{"compound": "Sc3Ru2Fe", "space_group": "Cmmm", "method": "PET-OMat-S (machine-learned potential)", "bulk modulus K [GPa]": 98}
{"compound": "Ba4GeP", "space_group": "P4/mmm", "method": "PET-OMat-S (machine-learned potential)", "bulk modulus K [GPa]": 24}